{"compound": "α-cristobalite SiO2(101) slab with single (Q3) silanols at a coverage of 4.9 nm⁻²", "system": "C atom (in C6H15O3Si; bonded to 3 H and C; one of 3 alike) of the adsorbed product of the step O-H* + Si(OEt)4 → O-Si(OEt)3* + EtOH, surface coverage 0.61 nm⁻²", "method": "HSE06 ΔSCF on r2SCAN+rVV10 geometries", "remark": "not checked against measurements; the product may have lower forms", "core-level C 1s binding-energy shift (relative to C bonded to 3 H and C in gaseous Si(OEt)4) [eV]": -0.08}
{"compound": "bare Si(100), with buckled dimers (p(2×2))", "system": "C atom (in CHO2; bonded to H and 2 O) of reacted HCOOH (split into CHO2 (on Si) and H (on Si)), coverage 0.85 per nm²", "method": "r2SCAN ΔSCF on r2SCAN+rVV10 geometries", "remark": "not checked against measurements; other products may be lower; less sure, as electrons probably drifted into a level that the hole pulls down", "core-level C 1s binding-energy shift (relative to C bonded to H and 2 O in gaseous HCOOH) [eV]": -2.72, "final-state (screening) part of the C 1s shift (relative to C bonded to H and 2 O in gaseous HCOOH) [eV]": -3.08}
{"compound": "clean monoclinic HfO2(-111) slab", "system": "C atom (bonded to O and 2 C, and to O of the surface) of intact adsorbed hexafluoroacetylacetone (enol), surface coverage 0.76 nm⁻²", "method": "PBEsol ΔSCF on r2SCAN+rVV10 geometries", "remark": "not checked against measurements; at best metastable, as a reacted form is lower", "core-level C 1s binding-energy shift (relative to C bonded to O and 2 C in gaseous Hhfac, 1.31, 1.36 and 1.52 Å from its heavy neighbours) [eV]": -0.13}
{"compound": "clean Mo(110)", "system": "C atom (bonded to 3 H and Pt, and to 2 Mo of the surface) of intact adsorbed Pt(MeCp)Me3, surface coverage 0.89 nm⁻²", "method": "PBEsol ΔSCF on r2SCAN+rVV10 geometries", "remark": "not checked against measurements; partly dissociated, with a bond stretched by over 18%", "core-level C 1s binding-energy shift (relative to C bonded to 3 H and Pt in gaseous Pt(MeCp)Me3, after adding the adsorbate-free surface's work function) [eV]": -0.56}
{"compound": "a-Al2O3 (7.2 OH/nm²)", "system": "C atom (bonded to 3 H and Al; one of 2 alike) of intact adsorbed AlMe2Cl, surface coverage 0.90 nm⁻²", "method": "HSE06 ΔSCF on r2SCAN+rVV10 geometries", "remark": "not checked against measurements; one small patch, and a learned potential made the glass; the surface is metastable, as it has a lower form; a bond of the surface opens", "core-level C 1s binding-energy shift (relative to C bonded to 3 H and Al in gaseous AlMe2Cl) [eV]": -1.45}
{"compound": "Ru(0001) with a quarter monolayer of atomic oxygen adsorbed at hcp hollows in a (2×2) arrangement", "system": "C atom (bonded to H, C and N; C-C 1.36 Å, C-N 1.37 Å) of intact adsorbed imidazole, surface coverage 0.99 nm⁻²", "method": "PBEsol ΔSCF on r2SCAN+rVV10 geometries", "remark": "not checked against measurements; the hole is probably overscreened in this small cell", "core-level C 1s binding-energy shift (relative to C bonded to H, C and N in gaseous imidazole, 1.37 and 1.37 Å from its heavy neighbours, after adding the adsorbate-free surface's work function) [eV]": -0.24}